Simulation summary

eta2-AlCu, (100) surface plane, 15.9 Å film; DFT (PBEsol); density of states within about 0.2 eV of the Fermi level 0.293 states/eV per atom
Nb2Cr2CN (space group P4mm), (110) surface plane, 8.5 Å film; DFT (PBE) (remark: doubtful); density of states within about 0.2 eV of the Fermi level 0.610 states/eV per atom
tungsten molybdenum silicide W2MoSi6 (space group C222), (001) surface plane, 6.6 Å film; DFT (PBE); work function 4.3 eV
B19 MoPt, (100) surface plane, 6.7 Å film; DFT (PBE); surface energy 2.3 J/m2